Calculated properties

Within DFT-PBEsol, rhombohedral Ni₃Fe₄ (R3m) is found to have a density of states within about 0.2 eV of the Fermi level of 1.127 states/eV per atom, a spin polarisation near the Fermi level of -23.61 % and a largest spin moment on one atom of 2.477 μB.
Within DFT (LDA), monoclinic Sr₄Al₂Ge₂BiAs (Pm) (remark: doubtful: it includes the strain energy of another functional's geometry) is found to have a formation energy of -0.57 eV per atom.
Within DFT (LDA), a substitutional selenium impurity at the antimony site in trigonal U₂SbN₂ (P-3m1) (1 in 6) is found to have a density of states within about 0.4 eV of the Fermi level of 1.910 states/eV per atom, a spin polarisation near the Fermi level of 51.66 %, a net spin moment of the cell of 16.06 μB and a largest spin moment on one atom of 1.072 μB.
Mn2CrGeS6 (R3) was studied in MS-B86bl, where its density of states within about 0.4 eV of the Fermi level equals 0.507 states/eV per atom, its spin polarisation near the Fermi level equals -20.75 % and its largest spin moment on one atom equals 3.169 μB.
Within PBEsol+DMFT, delta′-Ti₂N is found to have a largest lasting moment of a d shell in the paramagnet of 0.056 μB and a largest instantaneous moment of a d shell of 1.558 μB.
Within DFT (r2SCAN), orthorhombic VRb₂F₅ (Immm) is found to have a net magnetic moment of 0.25 μB per atom.
Within PET-OMat-S (machine-learned potential), orthorhombic Co₂Fe₃CrY₂C₂ (Fmmm) is found to have a transverse speed of sound in a polycrystal of 3.281 km/s and an elastic Debye temperature of 470.4 K.
triclinic SnLiRbBr₅Cl (P1) was studied in DFT-PBEsol, where its volume equals 33.7 Å³ per atom.
Zr2PdSb3 (P-4m2) was studied in DFT-PBEsol, where its volume equals 21.8 Å³ per atom.
Within hybrid DFT (HSE06), hexagonal In₂MnZr₆ (P-62m) is found to have a density of states within about 0.4 eV of the Fermi level of 0.752 states/eV per atom.
Si substituting for N in In6NP5 (P3m1) (1 in 4) was studied in r2SCANh (remark: doubtful), where its theoretical widest gap near the Fermi level equals 0.268 eV, its theoretical gap between filled and empty levels equals 0.268 eV and its net spin moment of the cell equals 1 μB.
Within PBEsol+DMFT, a neutral oxygen vacancy (site 4 of 5) in monoclinic NbTaY₆O₁₄ (C2/m) (44-atom cell) is found to have a largest lasting moment of a d shell in the paramagnet of 0.784 μB and a largest instantaneous moment of a d shell of 1.492 μB.
Within HSE06+D3, monoclinic Mo₄S₅Se₂Te (Pm) is found to have a volume of 19.3 Å³ per atom.
Within DFT-PBEsol, triclinic V₉Te₅Se₃ (P1) is found to have a formation energy of -0.46 eV per atom.
Within DD-RSH-CAM, Ag substituting for Cu in MgCu2SiSe4 (Pmn21) (1 in 8) is found to have a theoretical widest gap near the Fermi level of 2.587 eV and a theoretical gap between filled and empty levels of 2.587 eV.
monoclinic Pb₃S₂Br₂ (C2/m) was studied in hybrid DFT (HSE06), where its volume equals 33.9 Å³ per atom.
Within DFT (r2SCAN), a substitutional bismuth impurity at the selenium site (next to 1 Cd, 2 Hg and 1 Zn) in monoclinic Zn₃HgCd₂Se₆ (Cm) (1 in 18) is found to have a lattice constant a of 15.64 Å, a lattice constant b of 4.107 Å, a lattice constant c of 10.13 Å, a mean distance from the doped site to its 4 nearest neighbours of 2.764 Å and a change in volume per atom of 1.280 %.
Within DFT-PBEsol, a (10-10)-oriented surface of hexagonal AuIr₂Y₃Mg₃ (P-62m) (19.1 Å film) is found to have a theoretical band gap of 0.00 eV.
Within DFT (LDA), a 2D sheet of monoclinic BiSc₂SbTe₆ (Pm) (2 layers) is found to have a theoretical band gap of 0.18 eV.
Within GAM, monoclinic AuMnO₃ (P2₁/m) (remark: not the ground state; doubtful: it includes the strain energy of another functional's geometry) is found to have a formation energy of -0.64 eV per atom.
Within DFT (r2SCAN), cubic InCsBr₃ (Fm-3m) is found to have a formation energy of -1.54 eV per atom.
Within DFT-PBEsol, a substitutional arsenic impurity at the selenium site (next to 1 Rh and 2 Sb) in a sheet of RhSbSe₄ (1 in 24) (remark: doubtful) is found to have a net spin moment of the cell of 0.499 μB and a largest spin moment on one atom of 0.054 μB.
monoclinic Pd₂Ni₃Cu₂ (Cm) was studied in DFT-PBEsol, where its volume equals 11.9 Å³ per atom.
Within DFT (LDA), a substitutional magnesium impurity at the silicon site in tetragonal SiO₂ (I-42d) (1 in 16) is found to have a net spin moment of the cell of 2 μB and a largest spin moment on one atom of 0.331 μB.
A substitutional scandium impurity at the zirconium site (next to 12 Al and 4 Zr) in rhombohedral Al₈Zr₃Y (R3m) (1 in 12) was studied in DFT (r2SCAN), where its density of states within about 0.4 eV of the Fermi level equals 0.373 states/eV per atom.
Within DFT (r2SCAN), triclinic SnAgSiP₃ (P1) is found to have a shear modulus (Hill average) of 35.43 GPa, a Young's modulus (Hill average) of 92.21 GPa, a Poisson's ratio (Hill average) of 0.301, a longitudinal speed of sound in a polycrystal of 5.328 km/s, a transverse speed of sound in a polycrystal of 2.842 km/s and an elastic Debye temperature of 337.7 K.
A (010)-oriented surface of monoclinic ordered Si₀.₅Ge₀.₅ (P2₁/m) (5.9 Å film, hydrogen-capped) was studied in hybrid DFT (HSE06), where its theoretical smallest direct gap equals 2.114 eV.
Within r2SCAN+rVV10, hexagonal perovskite Ta₄Ba₅O₁₅ (remark: doubtful: it includes the strain energy of another functional's geometry) is found to have a formation energy of -3.41 eV per atom.
A substitutional copper impurity at the platinum site (3-fold site) in rhombohedral Pt₂S₃ (R-3m) (1 in 12) was studied in r2SCAN+rVV10, where its lattice constant a equals 3.562 Å, its lattice constant c equals 48.85 Å, its mean distance from the doped site to its 3 nearest neighbours equals 2.260 Å and its change in volume per atom equals -0.508 %.
Within HSE06+D3(BJ), monoclinic Hf₄S₂Se₅Te (Pm) is found to have a theoretical widest gap near the Fermi level of 0.468 eV and a theoretical gap between filled and empty levels of 0.468 eV.
A substitutional germanium impurity at the niobium site in monoclinic double perovskite NbInSr₂O₆ (1 in 4) was studied in DFT (r2SCAN), where its theoretical widest gap near the Fermi level equals 3.802 eV and its theoretical gap between filled and empty levels equals 0.016 eV.
Mn4RhCo3 (I4/mmm) was studied in hybrid DFT (HSE06) (remark: doubtful: it includes the strain energy of another functional's geometry), where its formation energy equals -0.09 eV per atom.